## B2 ZrIr (111), terminated by half a plane of Zr over Ir
r2SCAN meta-GGA results
out-of-plane displacement of outer zirconium atoms (positive away from the slab centre): -0.20 Å